DFT results

| Formula | Symmetry | Theory | Mean distance between the hafnium site and the 7 closest atoms [Å] |
|---|---|---|---|
| monoclinic hafnium oxide | P21/c, #14 | PBEsol | 2.131 |